Simulation summary

* delta-NbN: DFT (LDA) density 8.585 g/cm³, mean distance to the nearest neighbour 2.179 Å, lattice constant a 4.357 Å, mean distance from the Nb site to its 6 nearest neighbours 2.179 Å; vs experiment: density = 8.4 g/cm³ (NaCl type), a = 4.41 Å (NaCl type (B1))
* SbNbO4 [Cmmm]: DFT-PBEsol density 5.796 g/cm³, mean distance to the nearest neighbour 2.027 Å, lattice constant a 7.026 Å, lattice constant b 7.143 Å, lattice constant c 3.181 Å, mean distance from the O site to its 3 nearest neighbours 2.131 Å; vs experiment: SbNbO4 (stibiocolumbite, Pna21): density = 5.68 g/cm³ (calculated from unit cell, X-ray)
* hexagonal PbGe [P63mc, hexagonal]: DFT-PBEsol density 7.376 g/cm³, mean distance to the nearest neighbour 2.731 Å, lattice constant a 4.453 Å, lattice constant c 7.338 Å, mean distance from the Pb site to its 4 nearest neighbours 2.735 Å
* CaMnC2O6 [R-3]: DFT-r2SCAN density 3.180 g/cm³, mean distance to the nearest neighbour 1.488 Å, lattice constant a 4.895 Å, lattice constant c 16.24 Å, mean distance from the Mn site to its 6 nearest neighbours 2.177 Å; vs experiment: density = 3.12 g/cm³ (kutnohorite), a = 4.873, c = 16.349 Å (kutnahorite (dolomite type))
* monoclinic PtNiRu2 [C2/m, monoclinic]: DFT-PBEsol density 14.45 g/cm³, mean distance to the nearest neighbour 2.589 Å, lattice constant a 8.797 Å, lattice constant b 2.665 Å, lattice constant c 4.543 Å, β of the conventional cell 100.4 °
* trigonal Sc2GaN3 [P-3m1, trigonal]: DFT-PBE density 5.093 g/cm³, mean distance to the nearest neighbour 2.214 Å, lattice constant a 3.151 Å, lattice constant c 15.29 Å, mean distance from the Ga site to its 6 nearest neighbours 2.185 Å
* CaTeO3 [P21/m]: DFT-PBEsol density 4.725 g/cm³, mean distance to the nearest neighbour 2.015 Å, lattice constant a 4.038 Å, lattice constant b 5.436 Å, lattice constant c 6.909 Å, β of the conventional cell 91.70 °
* trigonal SnSi2 [P3m1, trigonal]: DFT-PBE density 3.866 g/cm³, mean distance to the nearest neighbour 2.476 Å, lattice constant a 4.099 Å, lattice constant c 20.65 Å, mean distance from the Sn site to its 4 nearest neighbours 2.670 Å
* Cd2BeS2Se [P3m1]: DFT-PBE density 4.509 g/cm³, mean distance to the nearest neighbour 2.360 Å, lattice constant a 3.989 Å, lattice constant c 10.07 Å, mean distance from the Be site to its 4 nearest neighbours 2.296 Å
* cubic GaMn [Pm-3m, cubic]: DFT-PBEsol (remark: not the ground state) density 7.811 g/cm³, mean distance to the nearest neighbour 2.582 Å, lattice constant a 2.981 Å, mean distance from the Ga site to its 8 nearest neighbours 2.582 Å
* trigonal AgCrTe2 [P-3m1, trigonal]: DFT-PBEsol density 7.527 g/cm³, mean distance to the nearest neighbour 2.807 Å, lattice constant a 4.168 Å, lattice constant c 6.086 Å, mean distance from the Ag site to its 8 nearest neighbours 2.963 Å
* cubic Ti3Zn [Pm-3m, cubic]: DFT-PBEsol density 5.587 g/cm³, mean distance to the nearest neighbour 2.800 Å, lattice constant a 3.960 Å, mean distance from the Zn site to its 12 nearest neighbours 2.800 Å
* monoclinic RuCu3 [C2/m, monoclinic]: DFT-PBEsol density 10.08 g/cm³, mean distance to the nearest neighbour 2.484 Å, lattice constant a 8.626 Å, lattice constant b 2.484 Å, lattice constant c 4.546 Å, β of the conventional cell 99.47 °
* InB3N2P2 [Amm2]: DFT-PBEsol density 4.099 g/cm³, mean distance to the nearest neighbour 1.693 Å, lattice constant a 2.949 Å, lattice constant b 8.547 Å, lattice constant c 7.625 Å, mean distance from the In site to its 2 nearest neighbours 2.252 Å
* Nowotny–Juza LiZnP, +1.5% axial strain in the [110] direction: DFT-PBEsol density 3.720 g/cm³, mean distance to the nearest neighbour 2.454 Å, shortest distance from Zn to its first shell of neighbours 2.452 Å, longest distance from Zn to its first shell of neighbours 2.478 Å, mean transverse strain -0.265 %
* FePt [Pm-3m]: DFT-PBEsol (remark: not the ground state) density 15.13 g/cm³, mean distance to the nearest neighbour 2.615 Å, lattice constant a 3.020 Å, mean distance from the Fe site to its 8 nearest neighbours 2.615 Å; vs experiment: FePt (tetraferroplatinum, tetragonal, P4/mmm): density = 15.16 g/cm³
* orthorhombic V2F [Fmmm, orthorhombic]: DFT-PBEsol density 5.602 g/cm³, mean distance to the nearest neighbour 1.910 Å, lattice constant a 3.083 Å, lattice constant b 3.917 Å, lattice constant c 11.87 Å, mean distance from the V site to its first shell of neighbours 1.910 Å
* ScWSiGe [Pmc21]: DFT-PBEsol density 8.626 g/cm³, mean distance to the nearest neighbour 2.575 Å, lattice constant a 4.066 Å, lattice constant b 4.967 Å, lattice constant c 6.282 Å, mean distance from the W site to its 7 nearest neighbours 2.662 Å
* cubic Na3AgO [Pm-3m, cubic], -1.6% (001) biaxial strain: DFT-PBEsol density 3.361 g/cm³, mean distance to the nearest neighbour 2.464 Å, shortest distance from O to its first shell of neighbours 2.265 Å, longest distance from O to its first shell of neighbours 2.322 Å, strain normal to the (001) plane 0.882 %
* trigonal MgHgSe2 [P3m1, trigonal]: DFT-PBE density 5.514 g/cm³, mean distance to the nearest neighbour 2.635 Å, lattice constant a 4.348 Å, lattice constant c 7.040 Å, mean distance from the Hg site to its 4 nearest neighbours 2.698 Å
* monoclinic LiAgMgTe2 [C2/m, monoclinic]: DFT-PBEsol density 4.721 g/cm³, mean distance to the nearest neighbour 2.865 Å, lattice constant a 8.302 Å, lattice constant b 7.854 Å, lattice constant c 5.828 Å, β of the conventional cell 133.1 °
* monoclinic Pd3Ag3Sn2 [Pm, monoclinic]: DFT-PBEsol density 10.14 g/cm³, mean distance to the nearest neighbour 2.683 Å, lattice constant a 6.772 Å, lattice constant b 2.977 Å, lattice constant c 7.181 Å, β of the conventional cell 95.49 °
* tetragonal Pb4CdSe5 [I4/mmm, tetragonal]: DFT-PBEsol density 8.110 g/cm³, mean distance to the nearest neighbour 2.893 Å, lattice constant a 4.279 Å, lattice constant c 29.88 Å, mean distance from the Cd site to its 6 nearest neighbours 2.938 Å
* hexagonal In2PBr [P-6m2, hexagonal]: rev-vdW-DF2 density 3.990 g/cm³, mean distance to the nearest neighbour 2.730 Å, lattice constant a 4.185 Å, lattice constant c 18.69 Å, mean distance from the P site to its 3 nearest neighbours 2.490 Å
* tetragonal GeBiSbS4 [I-4m2, tetragonal]: DFT (LDA) density 5.514 g/cm³, mean distance to the nearest neighbour 2.663 Å, lattice constant a 5.449 Å, lattice constant c 10.78 Å, mean distance from the S site to its first shell of neighbours 2.716 Å
* rhombohedral NiZn [R-3m, rhombohedral], initial structure: C2/m: DFT-PBE density 8.431 g/cm³, mean distance to the nearest neighbour 2.532 Å, lattice constant a 2.642 Å, lattice constant c 12.12 Å, shortest distance from Ni to another atom 2.532 Å
* tetragonal NbAg2 [I4/mmm, tetragonal], under an applied pressure of 9 GPa: DFT-PBEsol density 10.76 g/cm³, mean distance to the nearest neighbour 2.743 Å, mean distance from the Ag site to its 14 nearest neighbours 2.971 Å
* trigonal PbCdS2 [P3m1, trigonal]: DFT-PBE density 5.216 g/cm³, mean distance to the nearest neighbour 2.635 Å, lattice constant a 4.242 Å, lattice constant c 7.840 Å, mean distance from the S site to its first shell of neighbours 2.667 Å
* tetragonal AgGaSeTe [P4mm, tetragonal]: DFT-r2SCAN density 6.723 g/cm³, mean distance to the nearest neighbour 2.851 Å, lattice constant a 3.452 Å, lattice constant c 7.961 Å, mean distance from the Ag site to its 13 nearest neighbours 3.261 Å
* NaCl-type YbSe: DFT-PBE (remark: doubtful) density 8.131 g/cm³, mean distance to the nearest neighbour 2.952 Å, lattice constant a 5.905 Å, mean distance from the Se site to its 6 nearest neighbours 2.952 Å; vs experiment: a = 5.933 Å (B1)
* rhombohedral In2TeO [R-3m, rhombohedral]: DFT-r2SCAN density 7.260 g/cm³, mean distance to the nearest neighbour 2.678 Å, lattice constant a 3.944 Å, lattice constant c 19.01 Å, mean distance from the O site to its 6 nearest neighbours 2.560 Å
* rhombohedral InGa4N4Sb [R3m, rhombohedral]: DFT-PBEsol density 6.318 g/cm³, mean distance to the nearest neighbour 2.043 Å, lattice constant a 3.239 Å, lattice constant c 49.60 Å, mean distance from the N site to its 4 nearest neighbours 2.002 Å